Calculated properties

compound; system; method; remark; vertical emission energy if radiative (hole capture at charge 0) [eV]; vertical photoionization energy (hole release from charge +1) [eV]
monoclinic HfO2; O vacancy paired with Sc at the Hf position, O site surrounded by 3 Hf atoms averaging 2.08 Å away, m_tot(q = +1) = 0 μB, m_tot(q = 0) = 1 μB, q = 0 not in its ground-state configuration; DD-r²SCAN; "the host also self-traps holes; such values missed their lab check"; 3.18; 5.81